formula	system	theory	remark	result
the reaction CH3CH2CH2* → CH3CHCH2* + H* on Mo/N-terminated β-Mo2N(001)	-	RPBE//rev-vdW-DF2	-	forward activation barrier from the adsorbed reactant 0.60 eV
P substituting for one Ti atom at a depth of 4.5 Å in Ti(0001)	-	rev-vdW-DF2	this method missed its lab check on pure metals; magnetic, but relaxed without spin	E_form(P_Ti) with respect to PH₃(g) − 3/2 H₂(g) and solid Ti -2.44 eV
the reaction CH2N* → HCN* + H* on Si-terminated ZrSi2(021) (axes c < a < b)	-	rev-vdW-DF2	this method missed its lab check	forward activation barrier from the adsorbed reactant 1.17 eV
(Al, H) co-doped rutile TiO₂ (1 Ti-site Al and 1 interstitial H in 8 f.u.)	single-domain (110) film at 0 K, biaxial strain of -2%, lowest-energy atomic arrangement found, space group P1, ideal rutile basis with a ≤ b, constant-strain values	DFT (PBEsol)	the same calculation in r2SCAN+rVV10 missed its lab check; the cell is polar, so this may be a frozen ferroelectric's response; undoped rutile TiO2 comes out much too soft	lowest principal value of the static dielectric constant κ 42.4; intermediate principal value of the static permittivity tensor 48.2; largest eigenvalue of the static dielectric tensor 72.0